Mg2Sc2Pt4B in I4/mmm
functional: DFT-r2SCAN
density of states N(E) averaged over approximately EF ± 0.2 eV: 0.419 states/eV per atom

SrYB2O6 in R-3
functional: DFT-r2SCAN
remark: doubtful: the average over energy may be far from the value at the Fermi level itself, and can even change the other way
density of states N(E) averaged over approximately EF ± 0.2 eV: 0.807 states/eV per atom

Mo4VRu in P4/mmm, at the lattice parameters of Nb4VRu
functional: DFT-PBEsol
density of states N(E) averaged over approximately EF ± 0.2 eV: 1.008 states/eV per atom
intraband plasma frequency ωp (isotropic average): 3.921 eV
free-carrier plasma energy in the ab plane: 4.301 eV
ħω_p,c: 3.023 eV
orientationally averaged ρλ figure of merit: 11.20 10⁻¹⁶ Ω m²
ρ0λ within the basal plane: 9.259 10⁻¹⁶ Ω m²

HfPd in Pmma
functional: DFT-HSE06
density of states N(E) averaged over approximately EF ± 0.2 eV: 0.434 states/eV per atom
average vF: 5.282 10⁵ m/s

YAu4 in I4/mmm
functional: vdW-DF-cx
density of states N(E) averaged over approximately EF ± 0.2 eV: 0.376 states/eV per atom

Ta4Pd in I4/mmm
functional: DFT-r2SCAN
density of states N(E) averaged over approximately EF ± 0.2 eV: 0.920 states/eV per atom

Mg3Sc4Hf in P4/mmm
functional: MS-B86bl
density of states N(E) averaged over approximately EF ± 0.2 eV: 0.999 states/eV per atom

Al5N4As in Imm2
functional: SG4
density of states N(E) averaged over approximately EF ± 0.2 eV: 0.107 states/eV per atom

AuSi in Pnma
functional: DFT-HSE06
density of states N(E) averaged over approximately EF ± 0.2 eV: 0.356 states/eV per atom

NbTiMo2Si4 in Pm
functional: DFT-HSE06
density of states N(E) averaged over approximately EF ± 0.2 eV: 0.356 states/eV per atom

W2GaC in R3m, at the lattice parameters of V2GaC
functional: DFT-r2SCAN
density of states N(E) averaged over approximately EF ± 0.2 eV: 0.477 states/eV per atom
average vF: 4.531 10⁵ m/s

SrIrZn in Imma
functional: DFT-PBEsol
density of states N(E) averaged over approximately EF ± 0.2 eV: 0.704 states/eV per atom
isotropic shear modulus μ (Hill approximation): 36.40 GPa
aggregate Young's modulus Y (VRH): 97.21 GPa
intraband plasma frequency ωp (isotropic average): 3.314 eV
orientationally averaged ρλ figure of merit: 18.03 10⁻¹⁶ Ω m²
isotropic Poisson ratio (VRH): 0.335

Ba2Rh2Zn in R-3m, -2.4% biaxial strain in the (0001) plane
functional: DFT-PBEsol
remark: doubtful: the cells may differ in a second way, such as a distortion that only some of them made, so their differences needn't come from the stated change
density of states N(E) averaged over approximately EF ± 0.2 eV: 0.811 states/eV per atom
average in-plane stress (σxx + σyy)/2 (tensile > 0): -1.150 GPa

ordered Mo0.5W0.5SiC2 in P3m1
functional: DFT-PBEsol
density of states N(E) averaged over approximately EF ± 0.2 eV: 0.439 states/eV per atom

NiCu2In in P4/mmm
functional: DFT-HSE06
density of states N(E) averaged over approximately EF ± 0.2 eV: 0.327 states/eV per atom
average vF: 8.687 10⁵ m/s

AuInTe4 in C2/m
functional: DFT-PBEsol
density of states N(E) averaged over approximately EF ± 0.2 eV: 0.525 states/eV per atom

TiZnBi in I4/mmm, +5.4% shear, axes [110] and [001]
functional: r2SCAN+SOC
density of states N(E) averaged over approximately EF ± 0.2 eV: 0.583 states/eV per atom
elastic strain energy: 8.437 meV/atom
shear stress component: 2.455 GPa

CoNiGe2 in Pmc21
functional: N12
remark: doubtful: it relaxed to a cell whose proportions differ from the given one's by over 8%
density of states N(E) averaged over approximately EF ± 0.2 eV: 0.426 states/eV per atom

LiSi in P3m1
functional: HSE06+D3(BJ)
density of states N(E) averaged over approximately EF ± 0.2 eV: 0.067 states/eV per atom

NbZr2S3Te3 in Cm
functional: rVV10
density of states N(E) averaged over approximately EF ± 0.2 eV: 0.537 states/eV per atom
isotropic shear modulus μ (Hill approximation): 18.84 GPa
aggregate Young's modulus Y (VRH): 47.65 GPa
isotropic Poisson ratio (VRH): 0.265

Nb2S in P4/nmm, +1% axial strain in the [110] direction
functional: r2SCAN+rVV10
density of states N(E) averaged over approximately EF ± 0.2 eV: 0.622 states/eV per atom
elastic strain energy: 1.429 meV/atom
uniaxial stress σ (positive in tension): 2.680 GPa

TiPdSi2 in Pmn21
functional: DFT-PBEsol
density of states N(E) averaged over approximately EF ± 0.2 eV: 0.414 states/eV per atom
isotropic shear modulus μ (Hill approximation): 48.45 GPa
aggregate Young's modulus Y (VRH): 132.1 GPa
isotropic Poisson ratio (VRH): 0.363
polycrystalline longitudinal elastic wave velocity vl: 6.035 km s⁻¹
polycrystalline shear wave velocity: 2.796 km s⁻¹

BaZrTe3 in Cmmm
functional: DFT-r2SCAN
density of states N(E) averaged over approximately EF ± 0.2 eV: 0.064 states/eV per atom

L12 Pt3Ag, -1.6% axial strain in the [001] direction
functional: v2-sregTM
remark: doubtful
density of states N(E) averaged over approximately EF ± 0.2 eV: 0.913 states/eV per atom